Within DD-PBE0 on HSE06 geometries, Ir<sub>i</sub> in alpha-Al<sub>2</sub>O<sub>3</sub> (charge -2, spin 1/2, about C1 symmetry, nucleus: Ir with 4 Al at 2.21 to 2.53 Å and 4 O at 2.28 to 2.51 Å, part of the defect and with the most spin) (remark: transition-metal guests' couplings missed their lab check; a lower, rearranged state exists; the orbital term is left out, and may be large; the isotropic part lacks core polarization) is found to have an anisotropic ¹⁹³Ir hyperfine constant b (A∥ = a + 2b) of 9.09 MHz.